CsCl-type ZnAu (+1% biaxial strain parallel to (001)) was studied in PET-MAD-S 1.6 (machine-learned potential), where its E_strained − E_unstrained equals 0.196 meV atom⁻¹ and its average in-plane stress (σxx + σyy)/2 (tensile > 0) equals 0.218 GPa.